Simulation summary

According to HSE, Sn₃N₄ (tin nitride) in #166 has a mean electron mass of 0.13 electron masses. According to BEEF-vdW, CaZn₂Sn in #225 has an energy of formation of -0.24 eV per atom.